Computed values

We ran HSE06 with spin-orbit coupling on monoclinic BaSb₂ in P2₁/m and found that its narrowing of HSE06's band gap by spin-orbit coupling is 0.00 eV and its band gap by HSE06 without spin-orbit coupling is 0.00 eV.